First-principles data

r2SCAN predicts that the Si–O complex (Si_Hf–O_i) in ordered Hf0.5Zr0.5O2 [Pc] (polar orthorhombic phase, Hf and Zr in alternate (001) planes, charge -2, on the O site with 2 Hf at 2.04 to 2.13 Å and 1 Zr at 2.17 Å and the O site with 2 Zr at 2.03 to 2.16 Å and 1 Hf at 2.13 Å) (remark: such values missed their lab check) has an initial-state O 1s binding-energy shift from the perfect crystal (one atom 2.7 Å from the defect's centre) of -0.07 eV, an initial-state O 1s binding-energy shift from the perfect crystal (one atom 3.4 Å from the defect's centre) of -0.49 eV, an initial-state O 1s binding-energy shift from the perfect crystal (one atom 4.0 Å from the defect's centre) of -0.78 eV, an initial-state O 1s binding-energy shift from the perfect crystal (one atom 4.1 Å from the defect's centre, the lower in value of 2 sorts there) of -0.54 eV, an initial-state O 1s binding-energy shift from the perfect crystal (one atom 4.1 Å from the defect's centre, the higher in value of 2 sorts there) of -0.46 eV and an initial-state O 1s binding-energy shift from the perfect crystal (one atom 4.7 Å from the defect's centre) of -0.35 eV.

r2SCAN gives the W–Zn complex (WIn–ZnGa) in InGaZnO4 [P2/m] (Ga and Zn ordered in rows, charge +2, on the In site with 6 O at 2.15 to 2.21 Å) (remark: such values missed their lab check) an initial-state O 1s binding-energy shift from the perfect crystal (one atom 3.1 Å from the defect's centre, the 2nd highest in value of 3 sorts there) of 0.10 eV, an initial-state O 1s binding-energy shift from the perfect crystal (one atom 3.1 Å from the defect's centre, the highest in value of 3 sorts there) of 1.08 eV, an initial-state O 1s binding-energy shift from the perfect crystal (one atom 3.8 Å from the defect's centre) of 0.87 eV and an initial-state O 1s binding-energy shift from the perfect crystal (one atom 3.9 Å from the defect's centre) of -0.04 eV.

r2SCAN gives Si on Hf's site next to interstitial N in monoclinic HfO2 [P21/c] (charge +3) (remark: such values missed their lab check) an initial-state O 1s binding-energy shift from the perfect crystal (mean over 2 atoms 1.9 Å from the defect's centre) of 2.85 eV, an initial-state O 1s binding-energy shift from the perfect crystal (one atom 2.0 Å from the defect's centre, the lower in value of 2 sorts there) of 1.19 eV, an initial-state O 1s binding-energy shift from the perfect crystal (one atom 2.0 Å from the defect's centre, the higher in value of 2 sorts there) of 2.63 eV, an initial-state O 1s binding-energy shift from the perfect crystal (one atom 2.1 Å from the defect's centre, the lower in value of 2 sorts there) of 0.99 eV, an initial-state O 1s binding-energy shift from the perfect crystal (one atom 2.1 Å from the defect's centre, the higher in value of 2 sorts there) of 1.19 eV and an initial-state O 1s binding-energy shift from the perfect crystal (one atom 2.2 Å from the defect's centre) of 1.11 eV.

r2SCAN predicts that the As–Hf complex (AsSi–HfSi) in low quartz (SiO2) (charge +1) (remark: such values missed their lab check) has an initial-state O 1s binding-energy shift from the perfect crystal (one atom 0.7 Å from the defect's centre) of 2.13 eV, an initial-state O 1s binding-energy shift from the perfect crystal (one atom 2.3 Å from the defect's centre) of 2.49 eV, an initial-state O 1s binding-energy shift from the perfect crystal (one atom 2.5 Å from the defect's centre) of 0.56 eV, an initial-state O 1s binding-energy shift from the perfect crystal (one atom 2.8 Å from the defect's centre) of 2.44 eV, an initial-state O 1s binding-energy shift from the perfect crystal (one atom 2.9 Å from the defect's centre, the lower in value of 2 sorts there) of 0.50 eV and an initial-state O 1s binding-energy shift from the perfect crystal (one atom 2.9 Å from the defect's centre, the higher in value of 2 sorts there) of 2.47 eV.

r2SCAN predicts that the Al–H complex (Al_Zr–H_i) in monoclinic ZrO2 (charge -2) (remark: such values missed their lab check) has an initial-state O 1s binding-energy shift from the perfect crystal (one atom 3.0 Å from the defect's centre, the lower in value of 2 sorts there) of -0.57 eV, an initial-state O 1s binding-energy shift from the perfect crystal (one atom 3.0 Å from the defect's centre, the higher in value of 2 sorts there) of -0.39 eV, an initial-state O 1s binding-energy shift from the perfect crystal (one atom 3.6 Å from the defect's centre) of -0.48 eV, an initial-state O 1s binding-energy shift from the perfect crystal (one atom 3.8 Å from the defect's centre, the lower in value of 2 sorts there) of -0.90 eV, an initial-state O 1s binding-energy shift from the perfect crystal (one atom 3.8 Å from the defect's centre, the higher in value of 2 sorts there) of -0.52 eV and an initial-state O 1s binding-energy shift from the perfect crystal (one atom 4.0 Å from the defect's centre) of -0.35 eV.

r2SCAN gives Si on In's site next to Si on In's site in bixbyite In2O3 [Ia-3] (charge +2, on the In site with 6 O at 2.13 to 2.23 Å) (remark: such values missed their lab check) an initial-state O 1s binding-energy shift from the perfect crystal (one atom 1.4 Å from the defect's centre, the lower in value of 2 sorts there) of 0.41 eV, an initial-state O 1s binding-energy shift from the perfect crystal (one atom 1.4 Å from the defect's centre, the higher in value of 2 sorts there) of 0.48 eV, an initial-state O 1s binding-energy shift from the perfect crystal (one atom 2.4 Å from the defect's centre) of 0.82 eV, an initial-state O 1s binding-energy shift from the perfect crystal (one atom 2.5 Å from the defect's centre, the 3rd highest in value of 3 sorts there) of 0.80 eV, an initial-state O 1s binding-energy shift from the perfect crystal (one atom 2.5 Å from the defect's centre, the 2nd highest in value of 3 sorts there) of 0.88 eV and an initial-state O 1s binding-energy shift from the perfect crystal (one atom 2.5 Å from the defect's centre, the highest in value of 3 sorts there) of 1.04 eV.

r2SCAN predicts that the C–vacancy complex (CAl–VO) in corundum (Al2O3) (charge +1) (remark: such values missed their lab check) has an initial-state O 1s binding-energy shift from the perfect crystal (mean over 2 atoms 1.9 Å from the defect's centre) of 2.37 eV, an initial-state O 1s binding-energy shift from the perfect crystal (one atom 2.6 Å from the defect's centre, the 3rd highest in value of 3 sorts there) of -0.82 eV, an initial-state O 1s binding-energy shift from the perfect crystal (one atom 2.6 Å from the defect's centre, the 2nd highest in value of 3 sorts there) of 0.62 eV, an initial-state O 1s binding-energy shift from the perfect crystal (mean over 2 atoms 2.6 Å from the defect's centre, the highest in value of 3 sorts there) of 0.74 eV, an initial-state O 1s binding-energy shift from the perfect crystal (one atom 2.7 Å from the defect's centre) of -0.89 eV and an initial-state O 1s binding-energy shift from the perfect crystal (one atom 3.1 Å from the defect's centre, the lower in value of 2 sorts there) of 0.74 eV.

r2SCAN gives the vacancy–H complex (V_O–H_i) in ZnO (charge +1) (remark: such values missed their lab check; the H fills the vacancy) an initial-state O 1s binding-energy shift from the perfect crystal (mean over 3 atoms 3.1 Å from the defect's centre) of 0.47 eV, an initial-state O 1s binding-energy shift from the perfect crystal (mean over 6 atoms 3.2 Å from the defect's centre) of 0.49 eV and an initial-state O 1s binding-energy shift from the perfect crystal (mean over 3 atoms 3.3 Å from the defect's centre) of 0.60 eV.

r2SCAN gives the Y–H complex (Y_Ti–H_i) in anatase TiO2 (charge 0) (remark: such values missed their lab check) an initial-state O 1s binding-energy shift from the perfect crystal (one atom 3.5 Å from the defect's centre) of -0.32 eV, an initial-state O 1s binding-energy shift from the perfect crystal (mean over 2 atoms 3.8 Å from the defect's centre) of -0.03 eV, an initial-state O 1s binding-energy shift from the perfect crystal (one atom 4.1 Å from the defect's centre) of 0.05 eV and an initial-state O 1s binding-energy shift from the perfect crystal (one atom 5.6 Å from the defect's centre) of -0.20 eV.

r2SCAN predicts that P on O's site in β-Ga2O3 [C2/m] (charge +1, on the O site with 3 Ga at 1.84 to 1.94 Å) (remark: such values missed their lab check) has an initial-state O 1s binding-energy shift from the perfect crystal (one atom 3.4 Å from the defect's centre) of 0.61 eV, an initial-state O 1s binding-energy shift from the perfect crystal (one atom 3.9 Å from the defect's centre) of 0.56 eV and an initial-state O 1s binding-energy shift from the perfect crystal (one atom 4.6 Å from the defect's centre) of 0.52 eV.

r2SCAN gives a vacancy of O next to interstitial H in wurtzite BeO [P63mc] (charge -1) (remark: such values missed their lab check) an initial-state O 1s binding-energy shift from the perfect crystal (mean over 2 atoms 2.3 Å from the defect's centre, the lower in value of 2 sorts there) of -1.04 eV, an initial-state O 1s binding-energy shift from the perfect crystal (mean over 2 atoms 2.3 Å from the defect's centre, the higher in value of 2 sorts there) of -0.84 eV, an initial-state O 1s binding-energy shift from the perfect crystal (mean over 2 atoms 2.8 Å from the defect's centre, the lower in value of 2 sorts there) of -0.82 eV, an initial-state O 1s binding-energy shift from the perfect crystal (one atom 2.8 Å from the defect's centre, the higher in value of 2 sorts there) of -0.52 eV, an initial-state O 1s binding-energy shift from the perfect crystal (one atom 3.0 Å from the defect's centre, the lower in value of 2 sorts there) of -0.66 eV and an initial-state O 1s binding-energy shift from the perfect crystal (one atom 3.0 Å from the defect's centre, the higher in value of 2 sorts there) of -0.57 eV.

r2SCAN predicts that Zn substituting for Si (ZnSi) in sinoite (Si2N2O) (charge -2) (remark: such values missed their lab check) has an initial-state O 1s binding-energy shift from the perfect crystal (one atom 1.9 Å from the defect's centre) of -3.06 eV, an initial-state N 1s binding-energy shift from the perfect crystal (one atom 1.9 Å from the defect's centre) of -2.64 eV, an initial-state N 1s binding-energy shift from the perfect crystal (mean over 2 atoms 2.0 Å from the defect's centre) of -2.65 eV, an initial-state N 1s binding-energy shift from the perfect crystal (mean over 2 atoms 3.2 Å from the defect's centre) of -1.38 eV, an initial-state O 1s binding-energy shift from the perfect crystal (one atom 3.4 Å from the defect's centre) of -1.32 eV and an initial-state N 1s binding-energy shift from the perfect crystal (one atom 3.6 Å from the defect's centre) of -1.29 eV.